Simulation summary

Sc5In2N7 (#12), C2/m atomic arrangement with 33% mixed pairs
functional: DFT-PBE
energy difference ΔE with respect to the C2/m arrangement having 38% dissimilar-atom pairs: 0.052 meV/atom